r2SCAN run on Ti2AgAu (P2/m), 4 + 4 superlattice finished: magnetic moment = 0.62 μB/atom
LDA run on tetragonal CrHfN2 (I4_1/amd) finished: magnetic moment = 0.60 μB/atom
PBEsol+SOC run on trigonal Ce2O3 (P-3m1) finished: magnetic moment = 0.39 μB/atom
r2SCAN run on Y2MnRh2 (Immm) finished: magnetic moment = 0.87 μB/atom
PBEsol run on orthorhombic W2Co5Ir5 (Pmma), (2+2) SL (remark: doubtful) finished: magnetic moment = 0.25 μB/atom
mBEEF run on tetragonal CoNiGa2 (P4/mmm), (3+3) SL finished: magnetic moment = 0.15 μB/atom
BEEF-vdW run on NpO2F2, freestanding sheet finished: magnetic moment = 0.20 μB/atom
HSE06 run on MnCdSe2 (P-3m1), 1 + 1 superlattice finished: magnetic moment = 1.25 μB/atom
HSE06 run on orthorhombic PtPdNiGa (Pmmm) finished: magnetic moment = 0.24 μB/atom
HSE03 run on MnSeTe, freestanding sheet, 2L, parallel, top-layer Se over bottom-layer Mn finished: magnetic moment = 1.05 μB/atom
HLE17 run on tetragonal Fe6Sc2N (P4/mmm) finished: magnetic moment = 1.31 μB/atom
r2SCAN run on CoCuAuNi2 (P4mm), 1 + 1 superlattice finished: magnetic moment = 0.58 μB/atom
r2SCAN run on rhombohedral Au2NiRhO4 (R-3m), (2+2) SL finished: magnetic moment = 0.13 μB/atom
HSE06 run on Fe4InGa (P-3m1), 2 + 2 superlattice finished: magnetic moment = 1.76 μB/atom
PBEsol run on cubic TiFe2Al (Fm-3m) finished: magnetic moment = 0.23 μB/atom [experiment: TiFe2Al (phase not stated): saturation moment per atom = 0.0275 μB (4.2 K)]
r2SCAN run on tetragonal RhNi3 (I4/mmm) finished: magnetic moment = 0.80 μB/atom